Computed values

Within DFT-PBEsol, Sc-site Ta in ScFe2 (Fd-3m, No. 227) (1 out of 8) is found to have a lattice constant a of 6.848 Å, a mean distance from the doped site to its 16 nearest neighbours of 2.850 Å and a change in volume per atom of -0.534 %.

Within DFT-PBEsol, a sheet of WSSe (remark: doubtful) is found to have an ionization energy of 5.11 eV.

Within LAK, In3Al2GaN6 (P31m, No. 157) (remark: doubtful: it includes the strain energy of another functional's geometry) is found to have an energy of mixing from InAlN2 and InGaN2 in the P3m1 structure of -2.400 meV/atom.

Within DFT (r2SCAN), GeHfSn4N8 (Pm, No. 6) (remark: doubtful) is found to have a hole mass (harmonic mean over directions) of 1.712 m_e.

Br-site Se in ordered CsI0.5Br0.5 (P4/mmm, No. 123) (1 out of 8) was studied in DFT-PBEsol, where its net spin moment of the cell equals 0.997 μB.

A (0 0 1)-oriented surface of columbite-type tin dioxide (10.5 Å thick film) was studied in HSE06@PBE, where its electron affinity equals 6.43 eV. In experiments on SnO2 (P42/mnm), the electron affinity is 5 eV.

A (0 0 1)-oriented surface of germanium (Cmcm, No. 63) (19.8-Å-thick slab passivated with hydrogen) was studied in DFT (r2SCAN), where its ionization energy equals 4.33 eV.

Cd3Ga2SnO8 (Cm) was studied in DFT-PBE, where its lattice constant a equals 18.37 Å, its lattice constant b equals 3.400 Å, its lattice constant c equals 6.045 Å, its density equals 6.412 g/cm³, its mean distance to the nearest neighbour equals 2.052 Å and its β of the conventional cell equals 97.03 °.

Within DFT-PBE, a neutral missing Zr atom in PbFCl-type zirconium oxysulfide (simulation box of 24 atoms) is found to have a mean outward shift of the defect site's first shell of neighbours of 0.175 Å and a largest shift of a host atom of 0.176 Å.

Within MACE-MPA-0 (machine-learned potential), a sheet of Fe2SeS (remark: doubtful: the cell and its end members may not have kept one structure) is found to have an energy of mixing from FeS and FeSe as such sheets of 11.64 meV/atom.

The (11-20) surface of GaAlSb2 (P3m1) (6.6 Å film) was studied in DFT (r2SCAN), where its electron affinity equals 4.55 eV.

NaLaOSe (R3m, No. 160) was studied in DFT-PBE, where its lattice constant a equals 4.007 Å and its lattice constant c equals 19.52 Å.

Ta2ZrN3 (P-62m, No. 189) was studied in DFT-PBE, where its computed band gap equals 0.00 eV.

Within DFT-PBEsol, the (010) surface of GeSiO4 (Pc) (14.1 Å film) is found to have a computed band gap of 2.94 eV.

A two-dimensional structure of ordered InSe0.5S0.5 (Cm, No. 8) (3 monolayers) was studied in PBEsol+D3(BJ) (remark: doubtful), where its ionization energy equals 5.38 eV.

A two-dimensional structure of V2PAsS6 (Cm, No. 8) (layer count 1) was studied in PBE+D3(BJ), where its mean distance to the nearest neighbour equals 2.228 Å, its height between the outermost atoms equals 3.159 Å, its lattice constant a equals 5.987 Å and its lattice constant b equals 10.68 Å.

A (1 1 0)-oriented surface of IrCuAl2 (Cmme, No. 67) (10.8 Å thick film) was studied in DFT-PBE, where its work function equals 4.73 eV.

A neutral O vacancy (next to 5 Mg and 1 Zn) in Mg3Zn2O5 (C2/m) (30-atom cell) was studied in PBE0@PBE, where its computed widest gap near the Fermi level equals 4.193 eV and its computed gap between filled and empty levels equals 4.193 eV.

A (11-20)-oriented surface of WSiC2 (P63mc, No. 186) (7.7 Å thick film) was studied in DFT-PBEsol, where its work function equals 4.74 eV.

Within HSE06@PBE, the (110) surface of zinc-blende GaAs (F-43m) (12.2 Å film) is found to have an electron affinity of 3.86 eV. Experiment gives the (110) surface of GaAs (F-43m) an electron affinity of 4.07 eV (single crystal, (110) face, photoelectric threshold minus gap).

KLaTi2O6 (I-42m) was studied in AM05, where its computed band gap equals 1.90 eV.

A neutral missing Si atom in β-cristobalite silica (I-42d, No. 122) (biaxially strained by +1% in the (001) plane, supercell of 24 atoms, oxygen-rich) was studied in DFT-PBE, where its formation energy equals 7.64 eV.

Within rSCAN, a (0 1 0)-oriented surface of ordered WGe0.5Si1.5 (Amm2, No. 38) (6.9 Å thick film) is found to have a work function of 4.43 eV.

A (1 0 0)-oriented surface of ordered W0.5Mo0.5 (Cmmm, No. 65) (6.3 Å thick film) was studied in SevenNet-0 (machine-learned potential), where its surface energy equals 4.22 J/m2.